First-principles data

## orthorhombic GaAlNAs [No. 26]
DFT-PBEsol results
volume per atom: 16 Å³ per atom